AM05 predicts that delta-WN (space group P-6m2) has a C13 of 284.6 GPa, a C33 of 768.3 GPa and a C44 of 133.4 GPa. GGA-PBEsol predicts that Zr3Al3C5 (space group P63/mmc, #194) (ε = +3% along [0001], all other strain components zero) has a mean distance to the closest neighbouring atom of 2.153 angstrom, a minimum first-shell distance around Zr of 2.307 angstrom and a longest Zr bond length in the first coordination shell of 2.493 angstrom. GGA-PBEsol predicts that a two-dimensional (2D) nanosheet of ordered SnS0.5Se0.5 has an ionization potential (IP) of 4.51 eV. MACE-MPA-0 (machine-learned potential) gives cubic Na3SbSe4 (space group I-43m, #217) ((001) biaxial strain, ε = -1%) an E_strain of 0.630 meV atom⁻¹ and a direction-averaged in-plane stress σip (positive for tension) of -0.369 GPa. GGA-PBE predicts that TaNb2CN2 (space group Imm2, #44) ((010) biaxial strain, ε = +2%) has a longest N bond length in the first coordination shell of 2.400 angstrom and an out-of-plane strain normal to (010) of -0.846 %. GGA-PBE gives MnFe2Ni2 (space group P4/mmm) (-0.75% uniaxial strain along [001]) (remark: doubtful) a volume per atom of 11.2 Å3/atom. GGA-PBEsol gives ordered Sc0.5Al0.5N (space group Pna21, #33) ((100) biaxial strain, ε = -0.75%) a static dielectric constant ε0 of 13.9. GGA-PBEsol predicts that cubic LaH2 has an a of 5.592 angstrom, a mass density of 5.354 g/cc and a mean distance to the closest neighbouring atom of 2.421 angstrom. Experimentally, it has a = 5.669 Å (fcc) and a density of 5.14 g/cm³ (fcc). revPBE predicts that a sheet of InSbSeTe2 (remark: without LO-TO splitting) has a highest optical phonon frequency at Γ of 174 cm⁻¹. r²SCAN gives Ge11C (space group P3m1, #156) (+1.6% biaxial strain parallel to (0001), zero out-of-plane strain) a mean distance to the closest neighbouring atom of 2.362 angstrom, a minimum first-shell distance around C of 1.990 angstrom and a longest C bond length in the first coordination shell of 1.990 angstrom. GGA-PBEsol predicts that K3TaNb2O9 (space group P4/mmm, #123) (+1.12% shear deformation between [001] and [110]) (remark: doubtful) has a hole eff. mass (directional harmonic avg.) of 1.507 m_0. GGA-PBEsol gives PbSrTi2O6 (space group Fm-3m, #225) (constrained to the BaSrTi2O6 lattice) (remark: without LO-TO splitting) a highest optical phonon frequency at Γ of 781 cm⁻¹. GGA-PBEsol predicts that CaAuNiP2 (space group I-4m2, #119) has a mass density of 7.392 g/cc, a mean distance to the closest neighbouring atom of 2.473 angstrom, an a of 4.066 angstrom, a cell length c of 9.721 angstrom and an average distance from the Au site to its 4 nearest neighbors of 2.425 angstrom. GGA-PBE gives Li4YNbN4 (space group P2/m) a theoretical min. direct gap of 1.032 eV. r²SCAN gives La2ScAlO6 (space group P4/mmm, #123) (constrained to the La2LuAlO6 lattice) an average electron effective mass of 0.65 m_0. GGA-PBEsol gives C7Si (space group P3m1, #156) an E_form of 0.35 eV atom⁻¹.